According to r2SCAN + SOC, V4MnNi15 in P4/mmm has a magnetocrystalline anisotropy K of -0.065 MJ/m³ and a magneto-crystalline anisotropy energy E_MCA of -0.030 meV per magnetic atom.
According to r2SCAN + SOC, CrAlSi in Fdd2 has a magnetocrystalline anisotropy K of 0.17 MJ/m³.
At the r2SCAN + SOC level, Y2CoZnC in #123 shows a magnetocrystalline anisotropy K of 0.26 MJ/m³ and a magneto-crystalline anisotropy energy E_MCA of 0.15 meV per magnetic atom.
At the r2SCAN + SOC level, Sc4CoPt2 in #166 shows a magnetocrystalline anisotropy K of 1.49 MJ/m³ and a magneto-crystalline anisotropy energy E_MCA of 1.2 meV per magnetic atom.